Simulation summary

O-site F in amorphous In-Ga mixed oxide ([In]:[Ga] = 1:1), O position with first-shell Ga at 1.88, 1.90 Å and In at 2.18 Å in the undefected host, E_F at the CB minimum, (1/2)F2 and (1/2)O2 as energy references | HISS (remark: a learned potential made the glass; not checked against measurements; one site in one model; may include the glass's own relaxation) | charged-state formation energy (q = +1) -0.05 eV | charged-state formation energy (q = -1) 0.82 eV
dissociative electron ionisation of an isolated CF3NF2 molecule into CF3⁺, neutral NF2 and 2 outgoing electrons, parent molecule: pentafluoromethylamine | CCSD(T)//ωB97X-D3(BJ) | 0 K thermochemical threshold energy 11.77 eV
gaseous Ir(MeCp)(CO), name: carbonyl(methylcyclopentadienyl)iridium | ωB97M-V//ωB97X-D3(BJ) | Ir(5d) character of the attached electron's orbital at the anion's equilibrium geometry 52 % | C(2p) character of the attached electron's orbital at the anion's equilibrium geometry 38 % | O(2p) character of the attached electron's orbital at the anion's equilibrium geometry 7 % | root-mean-square radius of the excess electron's orbital at the optimized anion geometry 1.9 Å
bare Si(100), with buckled dimers (p(2×2)), reaction AlMe3 → AlMe2* + Me* (dissociative adsorption), 1.18 nm² cell | HSE06-D3(BJ)//r²SCAN+rVV10 (remark: its k-points omit Γ, so the gap may be too wide) | calculated energy gap of the unreacted thin slab including surface states 0.80 eV | highest occupied level of the slab relative to the vacuum level before the reaction -5.50 eV | slab ε_LUMO referenced to the vacuum level (before reaction) -4.70 eV | calculated thin-slab band gap including surface states with the products adsorbed 1.02 eV
amorphous SiO2 after drying, with 1.4 free OH/nm² and exposed, strained Si centers, C atom (in C6H10; bonded to 3 H and C; one of 2 alike) of reacted 3-hexyne (inserted into a surface Si-O bond), 0.69 nm⁻² coverage | r²SCAN on r²SCAN+rVV10 geometries (remark: one small patch, and a learned potential made the glass; the surface is metastable, as it has a lower form; other products may be lower) | Bader charge on C in the ground state 0.09 e | Bader charge on core-ionised C, counting the hole's positive charge -1.10 e | extra electrons in the adsorbate's Bader volumes with the core hole relative to the ground state (overestimate of charge transfer) 0.12
V2Al5Ge5 (Cmcm, #63), relaxed using the r2SCAN functional, a the shortest axis and b the longest | LAK | mean Fermi velocity v_F 4.38 ×10⁵ m/s
a-InGaZnO4 (low density, 4.75 g/cc), O atom (bonded to 2 Ga and 1 Zn; 2.72 Å from the defect) at interstitial H (charge -1; as H on metal; nearest metals Ga at 1.6 Å, Ga at 3.3 Å, Zn at 3.5 Å, Zn at 3.5 Å and Ga at 3.6 Å) | r2SCAN (remark: not checked against measurements; a learned potential made the glass; usually not the lowest form at this charge; includes a lasting rearrangement of the glass; without the cell's charged background, about 0.2 eV higher per unit of positive charge; with the core hole its sign may differ) | O 1s XPS binding energy shift (initial-state approximation) referenced to the mean of all O sites in the defect-free film 0.22 eV | initial-state O 1s core-level shift (CLS) from the same atom's binding energy in the pristine structure -0.09 eV
gas-phase ion-pair formation e⁻ + SiH(NEt2)2 → Si(NEt2)2⁺ + H⁻ + e⁻ | ωB97M-V//ωB97X-D3(BJ) (remark: not checked against measurements) | 0 K thermochemical threshold energy 8.21 eV